Task: estimate the r2SCAN+rVV10 result for one Ne atom in organosilica glass (SiCOH) with Si:CH3 = 3:1 (model composition Si30C10O55H30) (static geometry at the minimum-energy site of one simulation cell, centre 2.57 Å from the closest atom of the guest-free glass, closest contact Ne···H = 2.65 Å) (remark: the glass is a bond-switching model).
Answer: maximum guest harmonic frequency in the frozen-host approximation 80 cm-1, ω_harm of the guest (2nd highest mode, fixed host) 70 cm-1 and 3rd largest harmonic wavenumber of the guest species with the host immobilized 40 cm-1

Q: What does r2SCAN+rVV10 give for one H2 molecule in amorphous organosilicate dielectric (SiCOH) averaging 0.67 methyl groups per silicon atom (simulated as Si27C18O45H54) (TS structure, migration bottleneck in one model cell, d(center–nearest atom) = 1.9 Å in the pristine glass, shortest contact r(H···H) = 2.34 Å) (remark: the glass is a bond-switching model)?
A: The maximum guest harmonic frequency in the frozen-host approximation is 4380 cm-1, the ω_harm of the guest (2nd highest mode, fixed host) is 370 cm-1, the 3rd largest harmonic wavenumber of the guest species with the host immobilized is 270 cm-1, the 4th highest harmonic frequency of the guest (host atoms fixed) is 240 cm-1 and the 5th highest harmonic frequency of the guest (host atoms fixed) is 220 cm-1.

Task: estimate the r2SCAN+rVV10 result for one H2 molecule in hydrogenated amorphous silicon carbide (SiC:H) with 42% H (modelled as Si40C44H60) (at one cell's lowest site, centred 2.3 Å from the nearest atom of the undisturbed glass, closest contact H to H 2.07 Å, at rest) (remark: the glass is a bond-switching model).
Answer: maximum guest harmonic frequency in the frozen-host approximation 4320 cm-1, ω_harm of the guest (2nd highest mode, fixed host) 410 cm-1, 3rd largest harmonic wavenumber of the guest species with the host immobilized 280 cm-1, 4th highest harmonic frequency of the guest (host atoms fixed) 230 cm-1 and 5th highest harmonic frequency of the guest (host atoms fixed) 170 cm-1

Task: estimate the r2SCAN+rVV10 result for one CO2 molecule in SiO2 (amorphous) (saddle-point configuration at one amorphous cell's Si9O9 ring bottleneck, nearest atom 2.2 Å from the center in the gas-free matrix, minimum penetrant–matrix distance C–O 2.49 Å) (remark: a learned potential made the glass).
Answer: 7th highest harmonic frequency of the guest (host atoms fixed) 140 cm-1 and 8th highest harmonic frequency of the guest (host atoms fixed) 110 cm-1

Task: estimate the r2SCAN+rVV10 result for one Kr atom in a-BN (sp²) (transition state at the bottleneck of one cell, ring of 6 B and 6 N atoms, centered 1.77 Å from the nearest atom of the unperturbed glass, shortest Kr–B distance 2.45 Å) (remark: the glass is a bond-switching model).
Answer: maximum guest harmonic frequency in the frozen-host approximation 280 cm-1 and ω_harm of the guest (2nd highest mode, fixed host) 230 cm-1

Q: What does r2SCAN+rVV10 give for one Ar atom in Ta2O5 (amorphous) (static geometry at the minimum-energy site of one simulation cell, centre 2.51 Å from the closest atom of the guest-free glass, closest contact Ar···O = 2.74 Å) (remark: a learned potential made the glass)?
A: The maximum guest harmonic frequency in the frozen-host approximation is 180 cm-1, the ω_harm of the guest (2nd highest mode, fixed host) is 140 cm-1 and the 3rd largest harmonic wavenumber of the guest species with the host immobilized is 90 cm-1.

Q: What does r2SCAN+rVV10 give for one triplet O2 molecule in borophosphosilicate glass with a 3:2:14 molar ratio of boron to phosphorus to silicon (model composition Si28B6P4O75) (lowest-energy interstitial site of one cell, centre 2.84 Å from the nearest pristine host atom, shortest nonbonded contact O···O 2.89 Å, static configuration) (remark: the glass is a bond-switching model; the search can miss sites where the gas takes an electron or reacts)?
A: The maximum guest harmonic frequency in the frozen-host approximation is 1630 cm-1, the ω_harm of the guest (2nd highest mode, fixed host) is 130 cm-1, the 3rd largest harmonic wavenumber of the guest species with the host immobilized is 110 cm-1, the 4th highest harmonic frequency of the guest (host atoms fixed) is 80 cm-1, the 5th highest harmonic frequency of the guest (host atoms fixed) is 70 cm-1 and the 6th highest harmonic frequency of the guest (host atoms fixed) is 50 cm-1.

Task: estimate the r2SCAN+rVV10 result for one N2 molecule in amorphous SiO2 with one OH group per six Si atoms (Si36O75H6 model) (static geometry at the minimum-energy site of one simulation cell, centre 3.23 Å from the closest atom of the guest-free glass, closest contact N···O = 3.16 Å) (remark: the glass is a bond-switching model).
Answer: maximum guest harmonic frequency in the frozen-host approximation 2490 cm-1, ω_harm of the guest (2nd highest mode, fixed host) 110 cm-1, 3rd largest harmonic wavenumber of the guest species with the host immobilized 100 cm-1, 4th highest harmonic frequency of the guest (host atoms fixed) 80 cm-1, 5th highest harmonic frequency of the guest (host atoms fixed) 60 cm-1 and 6th highest harmonic frequency of the guest (host atoms fixed) 50 cm-1

Task: estimate the r2SCAN+rVV10 result for one H2 molecule in low-k organosilicate glass (SiCOH) with a 1:1 CH3:Si ratio (Si22C22O33H66 supercell) (lowest-energy interstitial site of one cell, centre 2.46 Å from the nearest pristine host atom, shortest nonbonded contact H···H 2.63 Å, static configuration) (remark: the glass is a bond-switching model).
Answer: maximum guest harmonic frequency in the frozen-host approximation 4350 cm-1, ω_harm of the guest (2nd highest mode, fixed host) 310 cm-1, 3rd largest harmonic wavenumber of the guest species with the host immobilized 260 cm-1, 4th highest harmonic frequency of the guest (host atoms fixed) 240 cm-1 and 5th highest harmonic frequency of the guest (host atoms fixed) 170 cm-1

Task: estimate the r2SCAN+rVV10 result for one He atom in InGaZnO4 (amorphous) (static geometry at the minimum-energy site of one simulation cell, centre 2.2 Å from the closest atom of the guest-free glass, closest contact He···O = 2.32 Å) (remark: a learned potential made the glass).
Answer: maximum guest harmonic frequency in the frozen-host approximation 490 cm-1, ω_harm of the guest (2nd highest mode, fixed host) 320 cm-1 and 3rd largest harmonic wavenumber of the guest species with the host immobilized 60 cm-1

Q: What does r2SCAN+rVV10 give for one HF molecule in amorphous SiCN:H with a hydrogen content of 39 at.% (simulation cell Si36N22C28H54) (guest at the saddle point, in the migration bottleneck of one glass model, centred 1.35 Å from the nearest atom before gas insertion, tightest contact H to N 1.97 Å) (remark: the glass is a bond-switching model; for the intact gas, which may also react with the glass; what the saddle joins is unconfirmed; the barrier is only a lower bound for its path; a lower path may be missing)?
A: The maximum guest harmonic frequency in the frozen-host approximation is 3530 cm-1, the ω_harm of the guest (2nd highest mode, fixed host) is 720 cm-1, the 3rd largest harmonic wavenumber of the guest species with the host immobilized is 570 cm-1, the 4th highest harmonic frequency of the guest (host atoms fixed) is 240 cm-1 and the 5th highest harmonic frequency of the guest (host atoms fixed) is 160 cm-1.

Task: estimate the r2SCAN+rVV10 result for one CH4 molecule in amorphous Si:H at 10 at.% H concentration (cell composition H12Si108) (at one cell's bottleneck, in a ring of 11 Si atoms, centred 2.05 Å from the nearest atom of the undisturbed glass, closest contact H to Si 1.78 Å, at the transition state) (remark: a learned potential made the glass; bonds of the glass change; a lower path may be missing).
Answer: 13th highest harmonic frequency of the guest (host atoms fixed) 380 cm-1 and 14th highest harmonic frequency of the guest (host atoms fixed) 320 cm-1

Task: estimate the r2SCAN+rVV10 result for one triplet O2 molecule in HfSiO4 (amorphous) (static geometry at the minimum-energy site of one simulation cell, centre 3.1 Å from the closest atom of the guest-free glass, closest contact O···Hf = 2.78 Å) (remark: a learned potential made the glass; bonds of the glass change; the search can miss sites where the gas takes an electron or reacts).
Answer: maximum guest harmonic frequency in the frozen-host approximation 1620 cm-1, ω_harm of the guest (2nd highest mode, fixed host) 140 cm-1, 3rd largest harmonic wavenumber of the guest species with the host immobilized 90 cm-1, 4th highest harmonic frequency of the guest (host atoms fixed) 90 cm-1, 5th highest harmonic frequency of the guest (host atoms fixed) 60 cm-1 and 6th highest harmonic frequency of the guest (host atoms fixed) 40 cm-1

Q: What does r2SCAN+rVV10 give for one H2 molecule in Al2O3 (amorphous) (static geometry at the minimum-energy site of one simulation cell, centre 2.46 Å from the closest atom of the guest-free glass, closest contact H···O = 2.15 Å) (remark: a learned potential made the glass)?
A: The maximum guest harmonic frequency in the frozen-host approximation is 4180 cm-1, the ω_harm of the guest (2nd highest mode, fixed host) is 750 cm-1, the 3rd largest harmonic wavenumber of the guest species with the host immobilized is 500 cm-1, the 4th highest harmonic frequency of the guest (host atoms fixed) is 400 cm-1, the 5th highest harmonic frequency of the guest (host atoms fixed) is 390 cm-1 and the 6th highest harmonic frequency of the guest (host atoms fixed) is 300 cm-1.

Task: estimate the r2SCAN+rVV10 result for one Cl2 molecule in fluorinated silicate glass (SiOF) containing 7 at.% F (Si36F8O68 cell) (saddle-point configuration at one amorphous cell's Si9O9 ring bottleneck, nearest atom 2.36 Å from the center in the gas-free matrix, minimum penetrant–matrix distance Cl–O 2.72 Å) (remark: the glass is a bond-switching model).
Answer: maximum guest harmonic frequency in the frozen-host approximation 560 cm-1, ω_harm of the guest (2nd highest mode, fixed host) 210 cm-1, 3rd largest harmonic wavenumber of the guest species with the host immobilized 180 cm-1, 4th highest harmonic frequency of the guest (host atoms fixed) 130 cm-1 and 5th highest harmonic frequency of the guest (host atoms fixed) 120 cm-1

Q: What does r2SCAN+rVV10 give for one CH4 molecule in hydrogenated amorphous silicon nitride (a-SiN:H, 20 at.% H, Si44N62H26 supercell) (at one cell's bottleneck, in a ring of 6 Si and 6 N atoms, centred 1.77 Å from the nearest atom of the undisturbed glass, closest contact H to H 1.62 Å, at the transition state) (remark: the glass is a bond-switching model)?
A: The 13th highest harmonic frequency of the guest (host atoms fixed) is 430 cm-1 and the 14th highest harmonic frequency of the guest (host atoms fixed) is 300 cm-1.

Task: estimate the r2SCAN+rVV10 result for one Ar atom in H-free amorphous silicon oxycarbide with 9 at.% C (Si42C10O64 model) (saddle-point configuration at one amorphous cell's Si9O9 ring bottleneck, nearest atom 2.46 Å from the center in the gas-free matrix, minimum penetrant–matrix distance Ar–O 2.61 Å) (remark: the glass is a bond-switching model).
Answer: maximum guest harmonic frequency in the frozen-host approximation 210 cm-1 and ω_harm of the guest (2nd highest mode, fixed host) 140 cm-1